Calculated properties

Formula  Case  Functional  Remark  ΔE$_{uptake}$ of the ligand [eV]
amorphous AlOF  reaction Al* + F* + Ga(NMe2)3(g) → Al(NMe2)* + GaF(NMe2)2(g) at a top Al atom (originally bonded to 4 F and 2 O), in a rebuilt form of the surface, 1.39 nm² cell  HSE06-D3(BJ)//r²SCAN+rVV10  not checked against measurements; one site of one small amorphous model  -0.02
fluorinated α-Al$_{2}$O$_{3}$ (0001) surface with an F coverage of 10.2 nm⁻²  reaction AlCl* + F* + SiCl4(g) → AlCl2* + SiFCl3(g) at a top Al atom (originally bonded to 3 F and 3 O), in a rebuilt form of the surface, 1.37 nm² cell  r²SCAN+rVV10  not checked against measurements; a state may be metastable; the starting site has a lower form; the surface has many rebuilt forms, and lower ones may exist  -0.08
amorphous ZrF$_{4}$  reaction ZrCl2* + F* + HCl(g) → ZrCl3* + HF(g) at a top Zr atom (originally bonded to 6 F), 1.39 nm² cell  HSE06-D3(BJ)//r²SCAN+rVV10  not checked against measurements; a state may be metastable; one site of one small amorphous model  0.66
amorphous GaF$_{3}$  reaction Ga* + F* + SiCl4(g) → GaCl* + SiFCl3(g) at a top Ga atom (originally bonded to 5 F), 1.39 nm² cell  r²SCAN+rVV10  not checked against measurements; one site of one small amorphous model  -0.90
clean MgO(100) slab  reaction MgCl2* + NH3(g) → MgCl2(NH3)* at a top Mg atom (originally bonded to 5 O), 1.41 nm² cell  ωB97M-V//r²SCAN+rVV10  not checked against measurements; a state may be metastable  -0.85
InF3(01-12)  reaction InH2* + F* + SiH4(g) → InH3* + SiH3F(g) at a top In atom (originally bonded to 6 F), 1.17 nm² cell  rev-vdW-DF2//r²SCAN+rVV10  not checked against measurements; a state may be metastable  -0.17
(010) facet of YF$_{3}$  reaction Y(CH3)2* + F* + Al(CH3)3(g) → Y(CH3)3* + AlF(CH3)2(g) at a top Y atom (originally bonded to 8 F), 1.66 nm² cell  HSE06-D3(BJ)//r²SCAN+rVV10  not checked against measurements  1.61
amorphous HfO2 with 6.7 F per nm²  reaction Hf* + F* + CH4(g) → Hf(CH3)* + HF(g) at a top Hf atom (originally bonded to 5 F and 1 O), 1.19 nm² cell  HSE06-D3(BJ)//r²SCAN+rVV10  not checked against measurements; one patch of a glass that a learned potential made; the surface is metastable, as it has a lower form  2.20
(10$\bar{1}$0) facet of LaCl$_{3}$  reaction La* + Cl* + Hhfac(g) → La(hfac)* + HCl(g) at a top La atom (originally bonded to 8 Cl), 1.96 nm² cell  rev-vdW-DF2//r²SCAN+rVV10  not checked against measurements  -0.13
amorphous HfF4  reaction HfI* + F* + SiI4(g) → HfI2* + SiFI3(g) at a top Hf atom (originally bonded to 6 F), 1.39 nm² cell  rev-vdW-DF2//r²SCAN+rVV10  not checked against measurements; one site of one small amorphous model  -0.01
In$_{2}$O$_{3}$ (bixbyite), (111) surface, no adsorbates  reaction InCl3* + PEt3(g) → InCl3(PEt3)* at a top In atom (originally bonded to 5 O), 1.78 nm² cell  rev-vdW-DF2//r²SCAN+rVV10  not checked against measurements; a state may be metastable; the last uptake includes an O atom's return to its site  -1.43
m-ZrO$_{2}$($\bar{1}$11) fluorinated to 18.0 F per nm²  reaction Zr(NMe2)* + F* + HNMe2(g) → Zr(NMe2)2* + HF(g) at a top Zr atom (originally bonded to already come out onto the surface, 6.4 Å from its site, and has 6 F), in a rebuilt form of the surface, 1.33 nm² cell  HSE06-D3(BJ)//r²SCAN+rVV10  not checked against measurements; includes a rearrangement of the surface; the surface has many rebuilt forms, and lower ones may exist; the surface is metastable, as it has a lower form  0.88
amorphous AlF$_{3}$  reaction Al* + F* + H2(g) → AlH* + HF(g) at a top Al atom (originally bonded to 5 F), 1.39 nm² cell  RPBE//r²SCAN+rVV10  not checked against measurements; one site of one small amorphous model  1.54
(111) facet of CaF$_{2}$  reaction Ca* + F* + CH4(g) → Ca(CH3)* + HF(g) at a top Ca atom (originally bonded to 7 F), 1.52 nm² cell  r²SCAN+rVV10  not checked against measurements  3.21
HfF4(100) with one added HfF4 unit  reaction HfCl* + F* + HCl(g) → HfCl2* + HF(g) at the added Hf atom (originally bonded to 6 F), 1.52 nm² cell  r²SCAN+rVV10  not checked against measurements  0.27
fluorinated (10$\bar{1}$0) facet of wurtzite-phase ZnO carrying 11.9 F per square nanometre  reaction Zn(OCH3)* + F* + Si(CH3)3(OCH3)(g) → Zn(OCH3)2* + SiF(CH3)3(g) at a top Zn atom (originally bonded to 4 F and 1 O), 1.34 nm² cell  HSE06-D3(BJ)//r²SCAN+rVV10  not checked against measurements; the surface is metastable, as it has a lower form  -0.41